{"compound": "W3Co3SnGeSi2", "space_group": "No. 6", "method": "DFT (LDA)", "remark": "doubtful: it includes the strain energy of another functional's geometry", "formation energy from the elements [eV atom⁻¹]": -0.04}
{"compound": "Au2Ga2SSe3", "space_group": "P3m1", "method": "PBE+D3(BJ)", "mass density [g/cm^3]": 6.606, "nearest-neighbor distance averaged over all atoms [Å]": 2.453, "a [Å]": 3.934, "unit-cell edge length c [Å]": 15.05, "⟨d⟩ from the Au site to its 4 NNs [Å]": 2.530}